Compound  Space group  Theory  Computed band gap [eV]
Lu$_2$O$_2$(SO$_3$)  P-1  HSE06  6.30
Cs$_2$CoMn$_2$S$_4$  C222  r2SCAN  1.17
Ca$_2$YTaO$_6$  R-3  HSE06  5.66
LiTiPdAl  F-43m  HSE06  1.14